We ran HSE03 on lanthanum niobium boride (LaNbB4) (space group P6/mmm) and found that its DOS within ~0.2 eV of E_F is 0.130 states/eV per atom.
We ran GGA-PBEsol on Ti3VRu4 intermetallic (space group P4/mmm) (fixed Ti3VFe4 cell) and found that its DOS within ~0.2 eV of E_F is 0.492 states/eV per atom.
When copper gallium telluride (CuGa2Te4) (space group P-42m) is calculated with GGA-PBEsol, the DOS within ~0.2 eV of E_F is 0.486 states/eV per atom.
We ran AM05 on Ti2MoGe2Si4 (space group C222) and found that its DOS within ~0.2 eV of E_F is 0.301 states/eV per atom.
We ran r²SCAN on tungsten ruthenium nickel silicide (WRu3NiSi5) (space group P4mm) and found that its DOS within ~0.2 eV of E_F is 0.433 states/eV per atom.
We ran HSE on Al5N3Sb2 (space group I4/mmm) (remark: doubtful) and found that its DOS within ~0.2 eV of E_F is 0.183 states/eV per atom.
When Sc2ZrPd intermetallic (space group P4/mmm) (+1% (001) biaxial strain) is calculated with HSE12s (remark: doubtful: the average over energy may be far from the value at the Fermi level itself, and can even change the other way), the DOS within ~0.2 eV of E_F is 0.843 states/eV per atom.
When LaNi intermetallic (space group Cmcm) is calculated with GGA-PBEsol, the DOS within ~0.2 eV of E_F is 0.831 states/eV per atom and the mean carrier speed at the Fermi energy is 3.951 10⁵ m/s.
We ran GGA-PBEsol on MnAlPb intermetallic (space group P4/nmm) (fixed MnAlGe cell) and found that its DOS within ~0.2 eV of E_F is 0.565 states/eV per atom, its spin polarization ratio near the Fermi energy is -65.28 %, its maximum site-projected spin moment is 1.646 μ_B and its m_L (most magnetic element) is 0.023 μ_B.
We ran AM05 on zirconium palladium nickel germanide (ZrPd2NiGe2) (space group P-4m2) and found that its DOS within ~0.2 eV of E_F is 0.792 states/eV per atom.
We ran BEEF-vdW on calcium lanthanum palladium arsenide (CaLaPd2As2) (space group P-3m1) (-2.25% biaxial strain in (0001), no Poisson relaxation) and found that its DOS within ~0.2 eV of E_F is 0.241 states/eV per atom.
We ran MS2 on As2O2Se (space group I4/mmm) and found that its DOS within ~0.2 eV of E_F is 0.055 states/eV per atom.
When cerium iridium boride (CeIr3B) (space group Pm-3m) (-0.8% (001) biaxial strain) is calculated with GGA-PBEsol (remark: doubtful), the DOS within ~0.2 eV of E_F is 1.666 states/eV per atom.
We ran LDA (VWN) on TaMn2P2 (space group I4/mmm) and found that its DOS within ~0.2 eV of E_F is 0.926 states/eV per atom.
When CdI2-type vanadium ditelluride (-3% (0001) biaxial strain) is calculated with r2SCAN+rVV10, the DOS within ~0.2 eV of E_F is 0.606 states/eV per atom, the mean carrier speed at the Fermi energy is 2.332 10⁵ m/s, the spin polarization ratio near the Fermi energy is 73.82 % and the maximum site-projected spin moment is 1.580 μ_B.
When Co7Au2 intermetallic (space group P-31m) (fixed Pd7Au2 cell) is calculated with rMS-RPBEl, the DOS within ~0.2 eV of E_F is 0.858 states/eV per atom, the spin polarization ratio near the Fermi energy is -66.73 % and the maximum site-projected spin moment is 2.178 μ_B.
When Pt5Co2Sn intermetallic (space group I4/mmm) is calculated with LDA, the DOS within ~0.2 eV of E_F is 0.944 states/eV per atom, the spin polarization ratio near the Fermi energy is -52.87 % and the maximum site-projected spin moment is 1.784 μ_B.
We ran vdW-DF-cx on ZrWS4 (space group P2/m) and found that its DOS within ~0.2 eV of E_F is 0.514 states/eV per atom.
We ran LDA on Ag3Cu5 intermetallic (space group P2/m) (+3% (001) biaxial strain) (remark: doubtful: the k-mesh, or the interpolation on it, may be too coarse) and found that its DOS within ~0.2 eV of E_F is 0.301 states/eV per atom.
When ordered Ba0.5Sr0.5Zn (space group R3m) is calculated with WC, the DOS within ~0.2 eV of E_F is 0.927 states/eV per atom, the mean carrier speed at the Fermi energy is 2.648 10⁵ m/s, the elastic constant C11 is 54.71 GPa, the elastic constant C12 is 15.86 GPa, the elastic constant C13 is 10.79 GPa and the elastic constant C33 is 24.05 GPa.
When Cu3Ni3Sn2 (space group Pm) (-2.4% biaxial strain in the (010) plane) is calculated with GGA-PBEsol, the DOS within ~0.2 eV of E_F is 0.451 states/eV per atom, the E_strain is 13.22 meV/atom and the ⟨σ_∥⟩ (tension positive) is -7.054 GPa.
We ran GGA-PBEsol on SrMgCu4Sn2 intermetallic (space group R-3m) and found that its DOS within ~0.2 eV of E_F is 0.304 states/eV per atom.
When yttrium manganese nickel arsenide (Y2MnNi4As3) (space group P-4m2) is calculated with r²SCAN, the DOS within ~0.2 eV of E_F is 0.537 states/eV per atom, the spin polarization ratio near the Fermi energy is 11.30 % and the maximum site-projected spin moment is 3.792 μ_B.
When MgRuAl intermetallic (space group Amm2) is calculated with LDA, the DOS within ~0.2 eV of E_F is 0.393 states/eV per atom.